Computed values

Formula; Symmetry; Case; Functional; Remark; ΔE_sub [eV]
In2BP3; No. 119; Zn at the In position, sublattice concentration 1/10; HSE06; doubtful: it includes the strain energy of another functional's geometry; 0.11
A15 V3Sb; Pm-3n; Sn substituting for Sb, 1 in 8; PET-MAD-S 1.6 (machine-learned potential); -; 0.64
Ti2Gd2O7; No. 227; Sc at the Ti position, sublattice concentration 1/8; r2SCAN; doubtful: it includes the strain energy of another functional's geometry; 1.77
AlAgY; No. 157; Ni at the Ag position (next to 6 Al and 3 Y), sublattice concentration 1/9; r2SCAN; -; -0.69